formula, space group, method, absorption cross section per unit volume of a small sphere in water from 400 to 700 nm [μm²/μm³], absorption cross section per unit volume of a small sphere in water from 700 to 1350 nm [μm²/μm³]
LaNi2Ag3, No. 191, r2SCAN, 20, 4.9
Ta2ZnAl3, P63/mmc, r2SCAN, 11, 5.5
TaNb14Al, P4/mmm, r2SCAN, 14, 3.1
HfTiMnCo, No. 216, r2SCAN, 9.1, 4.4
YRu2IrB, No. 123, r2SCAN, 8.7, 7.1
AuHf4N3, P63/mmc, r2SCAN, 25, 3.7
AcRh2Sn, R-3m, r2SCAN, 16, 6.7
Sc6BiSb2Te3, No. 12, r2SCAN+rVV10, 13, 11
InSn, Cmmm, r2SCAN, 4.6, 1.6
Sc4Co2NiGa, No. 166, r2SCAN, 15, 7.5
La4Ag3Ga2, No. 164, r2SCAN, 21, 5.1
Ag4AuF, No. 123, r2SCAN, 41, 2.4
Mg3Ag, No. 59, r2SCAN, 7.8, 3.1
CuAg2Au, P4mm, r2SCAN, 35, 0.72
CuTaS2, No. 186, r2SCAN, 11, 0.97
BaPdZnIn2, P4/nmm, r2SCAN, 29, 4.4
Hf2ZrCu6, No. 191, r2SCAN, 17, 4.0
MnCo2Zn, P4/mmm, r2SCAN, 11, 5.6
BiPdTe, Pmn21, r2SCAN+rVV10, 15, 4.9
W2Mn2Fe2GaAl, No. 115, r2SCAN, 11, 4.0
SrAgAl2, No. 160, r2SCAN, 20, 7.7
LaPdGe, No. 187, r2SCAN, 18, 6.6
MnIrPtAl, I-4m2, r2SCAN, 11, 3.7
Ta2Nb5Pd2, P-1, r2SCAN, 12, 3.1
PdPt2Ge4, No. 12, r2SCAN, 15, 4.3
NiCu, No. 166, r2SCAN, 17, 3.3
Sc5Mg2Rh2Ga, No. 127, r2SCAN, 19, 6.9
SrRhAlSi2, I-4m2, r2SCAN, 15, 6.7
La2MgCu3Zn4, No. 115, r2SCAN, 25, 4.4
CaHf2N3, No. 71, r2SCAN, 12, 12
Sr6PS2Br3, No. 12, r2SCAN+rVV10, 4.5, 36
VMo5Si2, No. 115, r2SCAN, 8.5, 3.5